Computed values

Calculations on a defect pair of a vacant O site and substitutional F on the O site in O4 Si1 Zr1 (I4₁/amd) (charge -2, spin 1/2, about Cs symmetry, nucleus: Zr with 6 O at 2.11 to 2.33 Å and 1 F at 2.26 Å, 3.38 Å from the atom with the most spin) with hybrid DFT (HSE06) (remark: hardly checked against measurements for such a metal; much of the isotropic part may be the PAW potential's error; the isotropic part is numerically unsure by about 3 MHz; the orbital term is left out, and may be large; the isotropic part lacks core polarization) yield a ⁹¹Zr principal hyperfine coupling constant of smallest magnitude of 9.89 MHz, a zirconium-91 principal hyperfine coupling (intermediate in magnitude) of 10.9 MHz and a largest-magnitude principal value of the ⁹¹Zr hyperfine tensor of 13.0 MHz.
Calculations on V segregated at the Σ7 (213̄0)[0001] symmetric tilt grain boundary in hcp Ru (Γ = 1/0.61 atoms/nm²) with DFT (r2SCAN) (remark: this method missed its lab check) yield an energy change on moving the solute from a substitutional site in bulk Ru to the most stable segregation site of -0.48 eV.
With r²SCAN+rVV10, we obtain for Zn_5 cluster on hydroxylated α-Al₂O₃(0001) with 15.3 bridging OH groups per nm² (most stable isomer lying flat on the surface) (remark: the flat form isn't level) a shortest Zn-Zn bond length in the cluster of 2.59 Å, a shortest adsorbate–O(surface) distance of 2.21 Å, a Bader charge transfer from the cluster to the support (positive when the cluster loses electrons) of 0.09 e, a Hirshfeld-partitioned net spin moment on the supported cluster of 0.0 μ_B and a binding energy of the cluster to the surface, relative to the free cluster in the same frozen geometry (positive if bound) of 1.31 eV.
With DFT (r2SCAN), we obtain for N on O's site next to Si on Hf's site in HfO2 (Pca21) (charge -1, at a 4-fold site of O, C1 symmetry, local vibrational mode: the highest of 3) (remark: the structure may be metastable in r2SCAN) a fractional contribution to the kinetic energy of the mode from one oxygen atom located 1.68 Å from the defect silicon of 0.54, a fraction of the mode's kinetic energy localized on the defect's N atom of 0.33 and a fraction of the mode's kinetic energy localized on the defect's Si atom of 0.08.
Calculations on the Sn impurity at a coherent Ir(111)–Ru(0001) interface (interfacial solute density of one atom per 0.77 nm², 1:1 surface cells in coincidence at 0°, ruthenium layer strained by 0.5% and 0.5%) with DFT (r2SCAN) (remark: not checked against measurements; an idealized interface, with no sites tried inside the Ru; the conductor would break within itself first) yield a free-surface segregation energy of a solute from a substitutional site in bulk Ir to the Ir fracture surface (negative if bound) of -2.10 eV.
Calculations on a vacant Sc site in cubic Sc₂O₃ (Sc site surrounded by 6 O atoms averaging 2.12 Å away, m_tot(q = -1) = 0 μB, m_tot(q = -2) = 1 μB, q = -2 not in its ground-state configuration) with DFT (r2SCAN) (remark: one charge is never the lowest (negative U); the carrier changes its orbital on the way; one vibration describes it poorly; from an extrapolated curve; such barriers missed their lab check, and real ones can be far lower) yield a classical barrier to electron trapping by the defect in charge state -1, from configuration-coordinate curves of 0.03 eV and a hole capture barrier E_b (classical, CCD, initial charge state q = -2) of 0.03 eV.
Calculations on Si (P63/mmc) (hexagonal-diamond structure, in shear on (10-10) along [-12-10], other stresses relaxed) with RPBE yield a true (Cauchy) shear stress when sheared by 1.4% of 0.94 GPa, a true (Cauchy) shear stress when sheared by 3.5% of 2.30 GPa, a true (Cauchy) shear stress when sheared by 7% of 4.46 GPa, a true (Cauchy) shear stress when sheared by 10.5% of 6.21 GPa, a true (Cauchy) shear stress when sheared by 14% of 7.71 GPa and a true (Cauchy) shear stress when sheared by 17.5% of 8.83 GPa.
Calculations on a Zn atom (bonded to 4 O; 3.04 Å from the defect) at interstitial H (charge +1; as a hydroxyl; nearest metals Ga at 2.4 Å, Zn at 2.5 Å, In at 2.9 Å, Zn at 3.0 Å and Ga at 3.3 Å) in amorphous InGaZnO₄ generated with a cooling rate of 3 K/ps with HSE06 on r²SCAN geometries (remark: such values missed their lab check; a learned potential made the glass) yield a ⁶⁷Zn quadrupolar coupling constant C_Q of -17.0 MHz.
With transition-state theory with Eckart tunneling on PBE0-D3(BJ)//ωB97X-D3(BJ), we obtain for the oxidative addition Co(CO)₃(g) + CH₄(g) → CoH(CH₃)(CO)₃(g) (remark: the same calculation in ωB97M-V missed its lab check on rates; may be far slower at low pressure) a log₁₀ of the second-order rate constant (cm³ molecule⁻¹ s⁻¹) in the infinite-pressure limit at 100 °C of -24.8, a log₁₀ of the second-order rate constant (cm³ molecule⁻¹ s⁻¹) in the infinite-pressure limit at 200 °C of -22.2, a log₁₀ of the second-order rate constant (cm³ molecule⁻¹ s⁻¹) in the infinite-pressure limit at 300 °C of -20.4 and a log₁₀ of the second-order rate constant (cm³ molecule⁻¹ s⁻¹) in the infinite-pressure limit at 400 °C of -19.1.
With r²SCAN on r²SCAN+rVV10 geometries, we obtain for a surface Ga atom (bonded to 3 N, and to O of the adsorbate; 0.1 Å above the adsorbate-free surface's top heavy atom) beside reacted RuO4 (split into O3Ru (on Ga and N) and O (on Ga)) on clean GaN(101̄0) surface (coverage 1.01 × 10¹⁴ cm⁻²) (remark: other products may be lower) an atoms-in-molecules (AIM) charge on Ga in the ground state of 1.66 e.
Calculations on the aqueous conversion of [Ga(C7H4O3)(H2O)4]⁺ (octahedral, singlet, ligand bound by 1 carboxyl O and 1 phenolic O) to [Ga(C7H5O3)(OH)(H2O)2]⁺ (trigonal bipyramidal, singlet, ligand bound by 1 carboxyl O and 1 phenolic O, protonated at carboxyl O) (balanced by liquid water; ligand, in any protonation state: salicylate) with LC-ωPBE-D3(BJ)/SMD//B3LYP-D4 with no outer waters (remark: not checked against measurements) yield a ΔG°(25 °C) of 12.2 kJ mol⁻¹.
Calculations on an O atom (bonded to 3 Ga; 3.17 Å from the defect) at an O vacancy holding one H (charge -1; as H on metal; the missing O was bonded to 2 Ga and 1 Zn; nearest metals Ga at 1.5 Å, Ga at 1.7 Å, Zn at 2.3 Å, Ga at 3.2 Å and Ga at 3.3 Å) in amorphous oxide with a metal composition of In:Ga:Zn = 1:3:2 with DFT (r2SCAN) (remark: not checked against measurements; a learned potential made the glass; metals trap two of the electrons, and in HSE06 such forms are almost never as stable as charge +1; without the cell's charged background, about 0.2 eV higher per unit of positive charge; with the core hole its sign may differ) yield a ΔE_B(O 1s, initial state) with respect to the pristine-film O average of -0.12 eV and an initial-state contribution to the O 1s binding energy shift, referenced to the same atom with no defect present of -0.09 eV.
Calculations on a C atom (in C6H18HfN3; bonded to 3 H and N; one of 6 alike) of the adsorbed product of the step Ge-H* + Hf(NMe2)4 → Ge-Hf(NMe2)3* + HNMe2 on H/Ge(111) (1 ML, one H on each top Ge) (coverage 0.80 × 10¹⁴ cm⁻²) with r²SCAN+rVV10 (remark: the product may have lower forms) yield a shortest C–H bond of 1.09 Å, a longest C-H bond distance of 1.10 Å, a C-N bond distance of 1.44 Å and a perpendicular height above the outermost heavy atom of the adsorbate-free substrate of 4.3 Å.
Calculations on an O atom (bonded to 3 In at 2.11 Å) in amorphous In-Zn mixed oxide with a molar In-to-Zn ratio of 5:1 (defect-free, melt-quenched sample 5) with r²SCAN with semicore states (remark: such values missed their lab check; a learned potential made the glass) yield a nuclear quadrupole coupling constant C_Q of ¹⁷O of 3.23 MHz.
Calculations on an O vacancy with added 2 H near the interface of SiO2 on Si(001) (model 2) (1.4 Å from interface 1 on the amorphous SiO₂ side) with HISS (remark: one site in one model; one charge is only metastable; the passivant doesn't stay bonded at the defect; the same calculation in HSE06 missed its lab check) yield a thermodynamic charge-state transition energy (+2/0) from the top of the silicon valence band of -1.27 eV and a thermodynamic charge-state transition energy (+1/0) from the top of the silicon valence band of -3.35 eV.
Calculations on MgZnO2 (Pmc21) with F on 3.12% of the O sites (1.3×10²¹ cm⁻³) (ordered alloy, periodic array of neutral dopants, site beside 2 Mg and 2 Zn, at the undoped r2SCAN lattice, site symmetry m, no spin-orbit coupling) with LAK on r²SCAN geometries (remark: not checked against measurements; another form is close in energy, and other methods may prefer it) yield an electron Fermi energy (E_F − E_c) with the donors replaced by host atoms and their electrons compensated by jellium of 1.086 eV.